Simulation summary

Formula & Case & Functional & Remark & Entropy of reaction at 298 K and 1 bar [J/(mol K)] & ΔZPE of reaction [kJ mol⁻¹] \\
\hline
gas-phase abstraction Rh(acac)(cod) + OH → Rh(cyclo[CH2CH2CHCHCH2CHCHCH])(acac) + H2O & acac: acetylacetonate, cod: 1,5-cyclooctadiene & ωB97X-D3(BJ) & - & 23.0 & -3.3 \\
the gas-phase silylation Ru(acac)2(CO)2 + SiH4 → Ru(SiH3)(acac)(CO)2 + Hacac & Hacac: acetylacetone (enol), acac: acetylacetonate & ωB97X-D3(BJ) & - & 58.9 & 9.1 \\
the gas-phase insertion MoO2F2 + SiCl2 → MoO2(SiCl2F)F & - & ωB97X-D3(BJ) & a species has a lower, rearranged form & -158.6 & 5.7 \\
gas-phase reaction Hf(CH3)2Cp2 + SiH(OSiH3)3 → Hf(Si(OSiH3)3)(CH3)2Cp + CpH & second reactant: a molecular model of a hydride; surface modeled: silica & ωB97X-D3(BJ) & - & 42.8 & -9.2 \\
ligand-exchange pathway from GeCl₄ + Zn(C₂H₅)₂ to GeCl₃CH₂CH₃ + Zn(C₂H₅)Cl in the gas phase & - & ωB97X-D3(BJ) & - & 9.6 & 4.3 \\
ligand-exchange pathway from InF₃ + BH₃ to InHF₂ + BH₂F in the gas phase & - & ωB97X-D3(BJ) & - & 17.1 & 1.7 \\
homogeneous gas-phase protolytic reaction between MoOCl₃ and CH₃OH producing MoO(CH₃O)Cl₂ and HCl & - & ωB97X-D3(BJ) & - & -21.7 & -9.9 \\
the gas-phase ligand exchange Al(CH3CH(CH3)O)(CH3)2 + BH3 → AlH(CH3CH(CH3)O)(CH3) + BH2CH3 & - & ωB97X-D3(BJ) & - & 6.0 & 2.1 \\
gas-phase reaction between WO₂Cl₂ and N₂H₄ yielding the addition product WO(NH₂NH)(OH)Cl₂ & - & ωB97X-D3(BJ) & - & -174.5 & 5.2 \\
gas-phase oxidative-addition reaction [Ir(acac)(CO)] + CH₃CH₂I → [Ir(C₂H₅)(acac)I(CO)] & acac: acetylacetonate & ωB97X-D3(BJ) & - & -183.0 & 4.3 \\
ligand-exchange pathway from SiBr₄ + BH₃ to SiHBr₃ + BH₂Br in the gas phase & - & ωB97X-D3(BJ) & - & 31.1 & 5.1 \\
the gas-phase reaction Si(CH3)3(OCH3) + Si(OCH3)(OSiH3)3 → Si(CH3)3(OSi(OSiH3)3) + CH3OCH3 & second reactant: a molecular model of a methoxy group; surface modeled: silica & ωB97X-D3(BJ) & - & -43.5 & 1.8 \\